Q: What does GGA-PBEsol give for the band of the bend of CH bonded to two C and Ru (mixed with the skeletal bend at CH bonded to two C and Ru; the 6th highest in wavenumber of 6 such; 5 modes per cell) at the reacting site after the step Si-H* + RuCp2 → Si-Ru(C5H5)* + CpH on Si(100)-(2×1) with the dangling bond of each dimer atom saturated by H (in-plane cell area of 1.2 nm²) (remark: not checked against measurements; the product may have lower forms)?
A: The integrated IR absorption intensity per cell, polarised along the surface normal is 16 km/mol.

Q: What does r2SCAN+rVV10 give for the band of the rock of CH3 bonded to N (the 2nd highest in wavenumber of 3 such; 2 modes per cell) at the reacting site before the step O-Hf(C5H5)(NMe2)2* → O-HfH(C5H5)(NMe2)* + MeN=CH2 (earlier: HfCp(NMe2)3 binds at O-H and loses NMe2 as HNMe2) on α-cristobalite SiO2(101) with 4.9 single silanols per nm² (1.6 nm² cell) (remark: not checked against measurements)?
A: The integrated IR absorption intensity per cell, polarised along the surface normal is 21 km/mol.